formula  case  theory  remark  binding energy to a neighboring W vacancy (positive = attractive) [eV]  vacancy-mediated migration barrier into an adjacent W vacancy [eV]  ΔE_a vs W self-diffusion, vacancy hop (barrier difference − binding) [eV]
Li on W's site in amorphous W4N  mean over sites  RPBE on r2SCAN geometries  not checked against measurements; a learned potential made the glass; some hops don't start from their lowest state; only 1 site gave a value; sites were chosen for an easy hop of the host's atom  0.58  0.15  -1.06
Pt atom occupying an W site in amorphous W64B20N16  average over sites  DFT-r2SCAN  not checked against measurements; a learned potential made the glass; sites were chosen for an easy hop of the host's atom  0.33  0.49  -0.73